Task: estimate the r²SCAN result for interstitial Ar in YAl3N4 (Cm) (an ordered alloy) (remark: this charge state isn't settled).
Answer: distance from the Ar atom to its nearest neighbour, N (charge 0) 2.50 Å